DFT results

formula; space group; system; method; result
Li₂RhAlO₄; P3̄m1, #164; -; MACE-MPA-0 (machine-learned potential); volume 11 Å³/atom
NaCuS; P4/nmm; +3% biaxial strain in the (001) plane; GW (G0W0@PBEsol); calculated band gap 0.9 eV